Calculated properties

With PBE, we obtain for a film with its surfaces parallel to the (0001) planes of N4Si3 (~7 Å thick) a unit-cell edge length a of 7.686 Å, an average nearest-neighbour interatomic distance of 1.688 Å and a distance between the outermost atomic planes of 6.398 Å.
With PBEsol, we obtain for an iron dopant on a nickel site in L10 NiZn (25% Fe-doped) a unit-cell edge length a of 2.628 Å, a c-axis length of 3.378 Å, an average of the 12 shortest interatomic distances from the doping site of 2.550 Å and a lattice volume change on a per-atom basis of 1.496 %.
Calculations on a sheet of WMoS4 (Cm) (1 layer) with LDA yield a conduction band minimum below the vacuum level of 4.14 eV.
Calculations on NaLiBi2O6 (R32) with r2SCAN yield a ΔE_f of -1.24 eV atom⁻¹.
With PBEsol, we obtain for the (10-10) surface of ZrTi2N3 (P-3m1) (5.3 Å film) a surface energy γ of 2.98 J m-2.
With r2SCAN+rVV10, we obtain for a freestanding sheet of γ-AlHO2 (Cmc2_1, #36) (layer number N = 1) a conduction band minimum below the vacuum level of 1.01 eV.
Calculations on MoS2Te2W (P3m1, #156) with PBE+D3(BJ) yield a unit-cell edge length a of 3.318 Å and a c-axis length of 12.80 Å.
Calculations on LaPtSb (F-43m, #216) with r2SCAN yield a maximum zone-centre vibrational frequency of the computational cell of 168.1 1/cm.